Computed values

DFT-PBEsol predicts that tetragonal Mg5CdZn2O8 in P4/mmm has a formation energy of -2.20 eV per atom.
hybrid DFT (HSE06) predicts that delafossite CuAlO2 in R-3m has a formation energy of -2.23 eV per atom.
HSE06+D3(BJ) predicts that trigonal W2Ta2S7Se in P3m1 has a formation energy of -1.07 eV per atom.
OFR2 gives rhombohedral LaYGeSe in R3m a formation energy of -1.56 eV per atom.
hybrid DFT (HSE06) gives trigonal PbGeSi4 in P3m1 a formation energy of 0.23 eV per atom.
r2SCAN+SOC predicts that rhombohedral K2BaSnI6 in R3 has a formation energy of -1.56 eV per atom.
SevenNet-l3i5 (machine-learned potential) gives NaMg4SbBi2 in P4/mmm a formation energy of -0.27 eV per atom.
DFT (LDA) gives trigonal Pt2ZnGa2 in P-3m1 (remark: doubtful: it includes the strain energy of another functional's geometry) a formation energy of -0.58 eV per atom.
hybrid DFT (HSE06) predicts that monoclinic Al2B4As3P3 in Cm has a formation energy of -0.17 eV per atom.
DFT-PBEsol predicts that Hf2N in I41/amd has a formation energy of -1.32 eV per atom.
PET-OMat-S (machine-learned potential) predicts that hexagonal Ta2NiAl3 in P6_3/mmc has a formation energy of -0.46 eV per atom.
r2SCAN+rVV10 predicts that HgCdSn2Se4 in C2/m has a formation energy of -0.42 eV per atom.
DFT (LDA) predicts that orthorhombic SrNbNO2 in Ima2 (remark: doubtful: it includes the strain energy of another functional's geometry) has a formation energy of -2.69 eV per atom.
PET-OMat-S (machine-learned potential) predicts that Cu3Sn2Pb in R32 has a formation energy of 0.04 eV per atom.
PET-MAD-S 1.6 (machine-learned potential) predicts that trigonal SnGe3Pb8 in P3m1 has a formation energy of 0.22 eV per atom.
OFR2 predicts that trigonal Pt3Zn2Sb in P-3m1 has a formation energy of -0.32 eV per atom.
DFT-PBEsol gives orthorhombic lanthanum niobate (LaNbO4) in Cmc2_1 a formation energy of -3.18 eV per atom.
PET-OMat-S (machine-learned potential) predicts that TaV3Rh4 in I4/mmm has a formation energy of -0.38 eV per atom.
hybrid DFT (HSE06) gives tetragonal Mg2PbSiBi4 in I-4 a formation energy of 0.05 eV per atom.
r2SCAN+D3(BJ) gives orthorhombic YLuAt6 in Amm2 a formation energy of -1.55 eV per atom.
PET-OMat-S (machine-learned potential) predicts that Bi2S2Se in Pnnm has a formation energy of -0.32 eV per atom.
MS-PBEl predicts that cubic Sc6TaNbO2 in Fm-3m has a formation energy of -1.00 eV per atom.
MACE-MPA-0 (machine-learned potential) gives PdAuNiSn2 in P3m1 a formation energy of -0.25 eV per atom.
DFT (LDA) predicts that orthorhombic ZrTiCo2Si2 in Imma has a formation energy of -0.87 eV per atom.